First-principles data

Task: estimate the MVS result for a substitutional I impurity at the S site (I_S) (site 2 of 3) in ordered Mg0.2Cd0.8S (space group I-4m2, tetragonal) (1 in 15).
Answer: calculated maximum bandgap in the neighbourhood of the Fermi energy 2.380 eV and calculated ε(lowest unoccupied) − ε(highest occupied) 0.000 eV

Q: What does r2SCAN+rVV10 give for Ti5CN4 (space group I4/mmm, tetragonal)?
A: The formation energy per atom is -1.86 eV/atom.

Q: What does r2SCAN+D3(BJ)-ATM give for a free-standing 2D crystal of GeBiTe3 (space group P-31m, trigonal) (4 layers) (remark: doubtful)?
A: The electron band mass is 0.11 m_0.

Task: estimate the HSE12s result for a substitutional Rh impurity at the Nb site (Rh_Nb) in C15 NbCo2 (space group Fd-3m, cubic) (1 in 8).
Answer: spin polarisation in the vicinity of the Fermi level 1.67 % and largest local magnetic moment (spin contribution) 2.425 Bohr magnetons

Task: estimate the GGA-PBEsol result for a substitutional Mg impurity at the Si site (Mg_Si) in B20 nickel monosilicide (1 in 16).
Answer: density of states N(E) averaged over approximately E_F ± 0.4 eV 0.329 states/eV per atom

Q: What does GGA-PBEsol give for Ti3Pt2NiSi3 (space group Imm2, orthorhombic)?
A: The θ_D from the mean sound velocity is 422.0 K.

Q: What does HSE12 give for BeZn2Te3 (space group Imm2, orthorhombic)?
A: The calculated electronic band gap is 3.04 eV.

Experimentally, TaS2 (P63/mmc) has a = 3.314 Å (hexagonal).
Q: What does r2SCAN+D3(BJ) give for 2H-tantalum disulfide (space group P63/mmc, hexagonal)?
A: The unit-cell edge length a is 3.319 angstrom and the unit cell dimension c is 12.10 angstrom.

Q: What does r²SCAN give for Sc3Cu (010) (space group Immm, orthorhombic) (7.1 Å film)?
A: The electron work function is 3.45 eV.

Q: What does PET-OMat-S (machine-learned potential) give for ordered ZrSiTe0.5Se0.5 (space group P4mm, tetragonal)?
A: The bulk modulus B is 52 GPa.

Task: estimate the rVV10 result for tungsten dioxide (110) (space group Fm-3m, cubic) (8.6 Å film).
Answer: density of states N(E) averaged over approximately E_F ± 0.2 eV 0.970 states/eV per atom

Task: estimate the r²SCAN result for a substitutional Cd impurity at the Zn site (Cd_Zn) in Hf4ZnGaN2 (space group P-6m2, hexagonal) (1 in 4).
Answer: unit-cell edge length a 3.219 angstrom, unit cell dimension c 13.91 angstrom, ⟨d⟩ from the doped site to its 12 NNs 3.086 angstrom and atomic volume change ΔΩ/Ω_0 1.083 %